Calculated properties

In the lab, unstrained SnS2 (hexagonal, P-3m1) shows a band gap of 2.3 eV.
Q: What does HSE06+D3 give for SnS₂ [P2₁/c] (-3% biaxial (100) strain at constant perpendicular cell length)?
A: The computed band gap is 3.0 eV.

Q: What does DD-r²SCANH give for C₃H₁₂GaN [R3m] (pressure: 4 GPa)?
A: The computed band gap is 8.5 eV.

Task: estimate the HSE06 result for Ba₂Ag₃Se₂Te₂ [I4/mmm].
Answer: computed band gap 0.0 eV

Q: What does PBEsol give for CsSrCO3F [P-6m2] (-3% biaxial strain in the (11-20) plane)?
A: The computed band gap is 4.5 eV.

Task: estimate the HSE06 result for Sn₆SSeTe₄ [P-3m1].
Answer: computed band gap 0.0 eV

Task: estimate the PBEsol result for a two-dimensional (2D) nanosheet of CuCl₂ (remark: doubtful: the gap is so narrow that the bands may be crossed or inverted).
Answer: computed band gap 0.1 eV

Task: estimate the HSE06 result for AuAgGa₂ [Cmcm] (same cell size and shape as AuZnGa₂).
Answer: computed band gap 0.0 eV

Task: estimate the r²SCAN-L result for Ti₂NbCo₈Al [Fmmm] (biaxially strained by +2% in the (001) plane).
Answer: computed band gap 0.0 eV

Q: What does HSE06 give for MgCu₂TiS₄ [I-4]?
A: The computed band gap is 2.1 eV.

Q: What does MS0 give for Pd₂AgSb [P4/mmm]?
A: The computed band gap is 0.0 eV.

Task: estimate the HSE06 result for Li₂Ba₂AsBi [Amm2].
Answer: computed band gap 1.2 eV

Task: estimate the mTASK result for CH₄N₂Se [P2₁/c] (same cell size and shape as CH₄N₂S).
Answer: computed band gap 5.4 eV

Q: What does TPSSh give for Rb₂CdGeSe₄ [I-4] (same cell size and shape as K₂CdGeSe₄)?
A: The computed band gap is 2.5 eV.

Q: What does r²SCAN+rVV10 give for NiCu₆ [C2/m] (-0.75% strain applied along the [010] axis)?
A: The computed band gap is 0.0 eV.

Q: What does M06-2X give for NaLiRaSnTe₄ [I-4]?
A: The computed band gap is 4.0 eV.

Task: estimate the r²SCAN+rVV10 result for Ni4Ag5 [I4/mmm] (on the lattice of Ni4Cu5).
Answer: computed band gap 0.0 eV

Measurements on CuAl0.5Ga0.5Se2 (alloy) find a band gap of 2.21 eV (single crystal, 10 K, from A exciton series, wavelength-modulated reflectivity).
Q: What does Hartree-Fock give for Cu₂GaAlSe₄ [Aem2]?
A: The computed band gap is 7.4 eV.

Task: estimate the HSE06 result for MnTiSb₂ [P-3m1] (uud state).
Answer: computed band gap 0.0 eV

Task: estimate the BEEF-vdW result for LaMnGe [P4/nmm].
Answer: computed band gap 0.0 eV

Measurements on unstrained YNbO4 (C2/c) find a band gap of 4.1 eV.
Q: What does r²SCAN give for fergusonite YNbO₄ [C2/c] (+1.12% shear deformation between [100] and [010])?
A: The computed band gap is 4.1 eV.

Q: What does r²SCAN give for Cu2Al5 [R-3m]?
A: The computed band gap is 0.0 eV.

Task: estimate the HSE06 result for LaSb₂O₄Cl [P4/mmm].
Answer: computed band gap 1.4 eV

Task: estimate the MS2 result for BaPdGa₆ [P4/mmm].
Answer: computed band gap 0.0 eV

Task: estimate the PBEsol result for FeCoSi [Pnma] (+2.4% biaxial (010) strain at constant perpendicular cell length).
Answer: computed band gap 0.0 eV